Computed values

| compound | symmetry | system | functional | remark | substitutional energy [eV] |
|---|---|---|---|---|---|
| WFe₂Al | P4/mmm | substitutional tin impurity at the aluminum site (Sn_Al), 1 of 8 replaced | r2SCAN | doubtful: the cells may be in different spin or electronic states, so their differences needn't come from the stated change | -1.35 |
| In5AlN5As | P1 | Cd substituting for In (site 3 of 5), 1 in 10 | r²SCAN+D3(BJ) | - | 0.85 |
| La₅Pd₂Al | Fmmm | substitutional lead impurity at the aluminum site (Pb_Al), 1 of 4 replaced | MS1 | doubtful: it includes the strain energy of another functional's geometry | -1.08 |
| NiCN₂ (nickel carbodiimide) | Cmcm | substitutional phosphorus impurity at the nitrogen site (P_N), 1 of 16 replaced | vdW-DF2 | doubtful: it includes the strain energy of another functional's geometry | 1.58 |
| Mg₃HfAu₄ | P4/mmm | substitutional cadmium impurity at the magnesium site (Cd_Mg) (site 1 of 2), 1 of 12 replaced | MACE-MPA-0 (machine-learned potential) | - | 0.82 |
| Fe₁₃Ge₃ | Pm3̄m | substitutional manganese impurity at the germanium site (Mn_Ge), 1 of 6 replaced | PET-OMat-S (machine-learned potential) | - | 0.44 |
| Pd₉Al₂Bi | P4/mmm | substitutional tin impurity at the bismuth site (Sn_Bi), 1 of 4 replaced | r²SCAN+SOC | doubtful: it includes the strain energy of another functional's geometry | -1.34 |
| Pd₅ZnBi | P4/mmm | substitutional antimony impurity at the bismuth site (Sb_Bi), 1 of 4 replaced | PET-MAD-S 1.6 (machine-learned potential) | - | -0.75 |
| Ru6NiAl7 | R-3 | Si substituting for Al (next to 1 Ni and 7 Ru), 1 in 14 | PET-OMat-S (machine-learned potential) | - | -0.45 |
| In₃Ga₂Al₃As₈ | Cm | substitutional germanium impurity at the aluminum site (Ge_Al) (site 1 of 3), 1 of 9 replaced | PBEsol | doubtful | 1.35 |
| MgGa₂Se₂Te₂ | P1 | substitutional calcium impurity at the magnesium site (Ca_Mg), 1 of 5 replaced | rev-vdW-DF2 | doubtful: it includes the strain energy of another functional's geometry | -0.88 |
| GaBPSb | P3m1 | substitutional tin impurity at the phosphorus site (Sn_P), 1 of 9 replaced | MACE-MPA-0 (machine-learned potential) | - | 1.57 |
| LTO lanthanum cuprate | - | substitutional iron impurity at the copper site (Fe_Cu), 1 of 4 replaced | PBEsol | - | -0.93 |
| orthorhombic CaZrO3 | Pnma | Sr substituting for Zr, 1 in 8 | r²SCAN+D3(BJ) | doubtful: it includes the strain energy of another functional's geometry | 8.61 |
| Sc₄AsTe₃ | Cmmm | substitutional phosphorus impurity at the arsenic site (P_As), 1 of 4 replaced | r2SCAN | - | -0.35 |
| cuprite copper(I) oxide | - | substitutional tin impurity at the copper site (Sn_Cu), 1 of 16 replaced | HSE06 | doubtful: it includes the strain energy of another functional's geometry | 1.52 |
| alpha-titanium | - | substitutional nickel impurity (Ni_Ti), 1 of 36 replaced | r2SCAN | - | 0.10 |
| Ti3Ag2 | I4/mmm | Zn substituting for Ag, 1 in 18 | PBEsol | doubtful | -0.22 |
| CaScNi₂Al₄ | Amm2 | substitutional sodium impurity at the calcium site (Na_Ca), 1 of 4 replaced | HSE06 | - | 1.22 |
| Zr₅Te₆ | P3̄m1 | substitutional niobium impurity at the zirconium site (Nb_Zr) (site 1 of 4), 1 of 15 replaced | PBEsol | - | 1.56 |
| PdCuSn₄ | Fmmm | substitutional silver impurity at the copper site (Ag_Cu), 1 of 4 replaced | PBEsol | - | -0.19 |
| AuAg₂GeSe₄ | I4̄ | substitutional cadmium impurity at the silver site (Cd_Ag) (site 2 of 2), 1 of 8 replaced | AM05 | doubtful: it includes the strain energy of another functional's geometry | -1.06 |
| YGaAl₂ | P4/mmm | substitutional lead impurity at the aluminum site (Pb_Al), 1 of 16 replaced | r2SCAN | - | 0.55 |
| AsP₃ | R3m | substitutional silicon impurity at the arsenic site (Si_As), 1 of 16 replaced | optPBE-vdW | doubtful: it includes the strain energy of another functional's geometry | 0.12 |
| Ti₃IrO | I4/mcm | substitutional antimony impurity at the iridium site (Sb_Ir), 1 of 8 replaced | r2SCAN | - | 1.46 |
| orthorhombic MgGeN2 | Pna21 | Sn substituting for Ge, 1 in 8 | PET-OMat-S (machine-learned potential) | - | 1.14 |
| MgHfCu4 | F-43m | Co substituting for Cu, 1 in 16 | SevenNet-l3i5 (machine-learned potential) | - | -0.22 |
| Cr₃CN | Cmcm | substitutional phosphorus impurity at the nitrogen site (P_N), 1 of 6 replaced | HSE06 | - | 2.39 |
| La₂Cu₂Ga | P4/mbm | substitutional indium impurity at the gallium site (In_Ga), 1 of 6 replaced | PET-OMAD-S (machine-learned potential) | - | -0.13 |
| Sc₅Ge₃ | P6₃/mcm | substitutional silver impurity at the scandium site (Ag_Sc) (15-fold site), 1 of 20 replaced | PBEsol | - | 1.77 |
| CdSnPSb | P1 | substitutional lead impurity at the tin site (Pb_Sn), 1 of 10 replaced | TM | doubtful: it includes the strain energy of another functional's geometry | 0.78 |
| Ga₅As₃Se₃ | Pmm2 | substitutional sulfur impurity at the arsenic site (S_As) (site 1 of 2), 1 of 12 replaced | MACE-MPA-0 (machine-learned potential) | - | -0.22 |